First-principles data

Crystal & Symmetry & System & Theory & Remark & Result \\
\hline
NO$_{2}$Zr$_{6}$ & Pnnm & neutral interstitial nitrogen, 36-atom supercell, elemental reference states & DFT-LDA & doubtful: it includes the strain energy of another functional's geometry & E$_{form}$ -4.2 eV \\
AlTaTiW & F-43m & - & rev-vdW-DF2 & - & density of states N(E) averaged over approximately E$_{F}$ ± 0.4 eV 0.657 states/eV per atom \\
N$_{6}$Sr & Fddd & sulfur atom occupying a nitrogen lattice site (3-fold site), 1 of 36 replaced & PBEsol+D3(BJ) & - & total spin magnetic moment of the cell 1 μ_B; largest atomic spin magnetic moment 0.331 μ_B \\
Ba2Sr2Se3Te & I4/mmm & - & hybrid DFT (HSE06) & - & volume 36 Å^3/atom \\
Ti2NiAl3 & P63/mmc & (10-10) surface, 4.4 Å film & HSE12s & - & calculated bandgap energy 0.0 eV \\
Cl$_{2}$F$_{12}$Pb$_{7}$ & P-6 & neutral vacancy on the fluorine sublattice (1-fold site), 42-atom simulation cell & r²SCAN+rVV10 & - & total spin magnetic moment of the cell 1 μ_B; largest atomic spin magnetic moment 0.102 μ_B \\
GeNiV (001) & Pnma & 10.5 Å slab & PET-OMat-S (machine-learned potential) & - & E$_{surf}$ 2.1 J m⁻² \\
Nb2CSSe & P3m1 & sheet, 2 layers & HSE06+D3(BJ) & - & calculated bandgap energy 0.0 eV \\
RbLi2AcBi2 & C2/m & - & DFT (r2SCAN) & - & volume 34 Å^3/atom \\
C$_{4}$TaTi$_{4}$ & I4/m & neutral vacancy on the tantalum sublattice, 36-atom simulation cell & DFT (PBEsol) & - & density of states N(E) averaged over approximately E$_{F}$ ± 0.4 eV 0.371 states/eV per atom \\
Ir$_{5}$Ta & Cmmm & - & DFT (PBEsol) & - & formation energy -0.4 eV per atom \\
NbRu$_{6}$Ti$_{5}$ (001) & Immm & 6.5 Å slab & DFT (r2SCAN) & - & E$_{surf}$ 2.7 J m⁻² \\
AlSc$_{2}$Y (110) & P4mm & 9.4 Å slab & HSEsol & doubtful: it includes the strain energy of another functional's geometry & E$_{surf}$ 1.1 J m⁻² \\
Co2AsO4Cl & P21/m & - & DFT (r2SCAN) & - & a-axis lattice constant 4.946 Å; lattice parameter b 6.637 Å; lattice parameter c 6.781 Å \\
magnesium cyanamide (11-20) & P6$_{3}$/mmc & 8.1 Å slab & r²SCAN+rVV10 & - & calculated bandgap energy 3.6 eV \\
ordered AlP$_{0.2}$As$_{0.2}$Sb$_{0.6}$ & R3m & neutral vacancy on the aluminum sublattice (next to 4 Sb), 40-atom simulation cell & DFT (r2SCAN) & - & calculated HOMO-LUMO gap 0.000 eV; calculated largest spacing between adjacent energy levels near the Fermi level 0.282 eV \\
MnCu14Zn & Amm2 & neutral Cu vacancy (site 6 of 7), 48-atom cell, from the pure elements & DFT (PBEsol) & - & E$_{form}$ 1.3 eV \\
pentamolybdenum trisilicide & C2/c & hafnium atom occupying a molybdenum lattice site (15-fold site), 1 of 20 replaced & hybrid DFT (HSE06) & - & ΔE$_{sub}$ -0.7 eV \\
Hf$_{2}$Si$_{2}$Ti & P4/mbm & - & rev-vdW-DF2 & - & density of states N(E) averaged over approximately E$_{F}$ ± 0.4 eV 0.795 states/eV per atom \\
GeTiZr (10-10) & P-62m & 6.1 Å slab & PET-MAD-S 1.6 (machine-learned potential) & - & E$_{surf}$ 2.2 J m⁻² \\
AuNi$_{4}$Sc & F-43m & zinc atom occupying a nickel lattice site, Zn doping level: 25% & r²SCAN+rVV10 & - & density of states N(E) averaged over approximately E$_{F}$ ± 0.4 eV 0.568 states/eV per atom \\
Cl$_{4}$GaOTa & C2 & nanosheet, 1-layer & HISS+SOC & - & electron affinity (EA) 4.7 eV \\
In$_{3}$Sn (100) & I4/mmm & 4.7 Å slab & hybrid DFT (HSE06) & doubtful: it includes the strain energy of another functional's geometry & E$_{surf}$ 0.4 J m⁻² \\
cubic BAs & F-43m & Sb substituting for B, 1 in 27 & DFT (r2SCAN) & - & ΔE$_{sub}$ 5.8 eV \\